Computed values

compound; symmetry; method; elastic constant (C11) [GPa]; elastic constant (C12) [GPa]; elastic constant (C13) [GPa]; elastic constant (C33) [GPa]; elastic constant (C44) [GPa]; elastic constant (C66) [GPa]
Ca2Au3ZnAl4; P-4m2; r²SCAN; 126; 47.2; 73.1; 130; 23.2; 26.9